Simulation summary

r2SCAN meta-GGA gives Fe3Ga2Te3 [P-3m1] (remark: the magnetic order is undecided) a largest atom-resolved magnetic moment of 2.84 μ_B, a μ0M of 0.46 T, a magnitude of the spin polarization at the Fermi level of 11 % and an energy of the lowest non-ferromagnetic order relative to the ferromagnetic state of 0.0 meV per magnetic atom.
r2SCAN+rVV10 predicts that NaBi3S5 [C2/m] has a lowest optic-mode frequency ω_opt,min of -28 cm⁻¹ and a top of the phonon spectrum at Γ with the LO–TO correction applied of 278 cm⁻¹.
the Boltzmann equation for a metal (r2SCAN, scaled by Ziman's formula, with PBEsol's spin-orbit correction) gives the potassium indium antimonide KIn2Sb2 [R-3m, no. 166] (spin-orbit: if heavy) a r2SCAN Ziman electron-phonon resistivity at 77 K, SOC-corrected where applicable of 21.55 μΩ·cm.
HSE06 hybrid DFT predicts that Y3LaSrGe3O13 [P63, no. 173] (temperature: 300) has a phonon thermal conductivity along c at 300 K from Boltzmann transport calculations with the HSE06 hybrid functional of 1.50 W/(m K).
AMSET without the carriers' screening of phonons (r2SCAN's bands fitted to HSE06's, with spin-orbit coupling) gives the rubidium thallium indium selenide RbTlIn2Se4 [P4/nbm, no. 125] (temperature: 600, bands: hse06, carriers: electrons, doping: 19) an AMSET-predicted Seebeck coefficient α at 600 K for 10¹⁹ cm⁻³ electron doping of -281 μV K⁻¹, an n-type PF_max at 600 K calculated with AMSET of 3.5 μW/(cm K²), a maximum n-type power factor along the best axis at 600 K (AMSET) of 4.5 μW/(cm K²), a best-to-worst-axis S²σ ratio at 600 K from AMSET, at the electron concentration that maximizes the best-axis S²σ of 1.5 and a maximum n-type thermoelectric figure of merit at 600 K for an assumed κL of 0.18.
r2SCAN+rVV10, from the optical spectrum gives AgPdMg2GeSb [R3m, no. 160] a Drude plasma frequency of 6.16 eV.
r2SCAN+rVV10 gives Cs3AsTe3 [P21/c, no. 14] a magnetization M of 0.00 μ_B/atom.
r2SCAN+U gives pyrochlore V2Dy2O7 a G of 100 GPa and a Young modulus of 259 GPa.
r2SCANh predicts that SrZnC2N4 [Ccce, no. 68] has a mean atomic volume of 12.8 Å³/atom.
HSE06 hybrid DFT gives the barium scandium ruthenium oxide Ba3ScRuO6 [R-3c, no. 167] a calculated smallest direct band-gap energy Eg,dir of 1.88 eV.
r2SCAN meta-GGA predicts that Zr2CH2 [P-3m1, no. 164] (spin-orbit: if heavy) has a minimum over directions of the phonon-limited resistivity ρ at 300 K (r2SCAN, with SOC correction if any) of 7.92 μΩ·cm, a ratio of worst-direction to best-direction resistivity in r2SCAN, after any SOC correction of 1.04, a r2SCAN Ziman electron-phonon resistivity at 77 K, SOC-corrected where applicable of 0.60 μΩ·cm, a (1/ρ)(dρ/dT) of the phonon-limited resistivity at 300 K in r2SCAN with any SOC correction of 0.478 % per K, an electron transport relaxation time τtr at 300 K (Drude model, r2SCAN, incl. any SOC correction) of 32.4 fs and a ħω_p (r2SCAN, incl. any SOC correction) of 4.34 eV.
HSE06 hybrid DFT predicts that W6BaBr3Cl11 [P21, no. 4] has a calculated bandgap energy of 4.31 eV.
HSE06 hybrid DFT predicts that GeSiB38As38 [P1, no. 1] has a ΔEf of -0.08 eV atom⁻¹.
r2SCAN meta-GGA gives Be2GeS4 [I-42m, no. 121] (temperature: 300) a r2SCAN Boltzmann-transport lattice thermal conductivity κl along the best-conducting direction at 300 K of 30.77 W/(m K), an isotropic average of the lattice thermal conductivity tensor at 300 K without isotopic disorder (phonon Boltzmann equation, r2SCAN meta-GGA) of 26.54 W/(m K), a fractional four-phonon contribution to the inverse lifetime of heat-carrying phonons at 300 K from Boltzmann transport theory at the r2SCAN level of 3.2 %, a phonon mean free path at 50% cumulative lattice thermal conductivity at 300 K (BTE, r2SCAN) of 139.6 nm, a lattice contribution to the thermal conductivity along a at 300 K (Boltzmann transport, r2SCAN functional) of 21.73 W/(m K) and a κ_lat,b (300 K, BTE, r2SCAN) of 21.73 W/(m K).
r2SCAN+rVV10 gives the copper beryllium gallium telluride CuBe2GaTe4 [I-4, no. 82] a ΔEf of -0.38 eV atom⁻¹.
r2SCAN meta-GGA predicts that AcHO [R-3m, no. 166] has a G of 42 GPa and a Young modulus of 107 GPa.
r2SCAN meta-GGA predicts that the NiCoZr2GeSb (103) surface [I212121, no. 24] (NSP calculation) has an E_surf of 2.03 J/m2.
r2SCAN+rVV10 predicts that InGa3Se4 [P3m1] has a mean atomic volume of 25.8 Å³/atom.
r2SCAN meta-GGA gives the titanium tantalum tungsten carbide Ti2TaWC4 [P2/m, no. 10] a logarithmic moment ω_log of the Eliashberg spectral function at the r2SCAN level of 22.5 meV, a defect-free London length λL with the r2SCAN functional of 50 nm, an intrinsic coherence length ξ0 from r²SCAN of 39 nm, a r2SCAN superconducting gap anisotropy on the Fermi surface of 52 %, an electron–phonon coupling constant times mean square phonon energy in r2SCAN of 1396 meV² and a clean-limit depairing current density of 105 MA/cm².
HSE06 hybrid DFT predicts that the lithium gold aluminum antimonide Li2AuAlSb2 [Pna21, no. 33] has a mean atomic volume of 21.1 Å³/atom.
HSE06 hybrid DFT predicts that Cu3In9Se14 [P1] has a calculated smallest direct band-gap energy Eg,dir of 1.63 eV and a calculated band gap with SOC of 1.55 eV.
HSE06 hybrid DFT predicts that Mg6Ge2C3 [Immm, no. 71] has a ΔEf of -0.04 eV atom⁻¹.
HSE06+D3 predicts that SnTe3O8 [Ia-3, no. 206] has a magnetization M of 0.00 μ_B/atom.
r2SCAN with the coupling to phonons gives the Zr-Zn compound Zr3Zn [P4/nmm, no. 129] (spin-orbit: if heavy) a Sommerfeld coefficient γ (r2SCAN, SOC-corrected where applicable) of 16.16 mJ/(mol K²).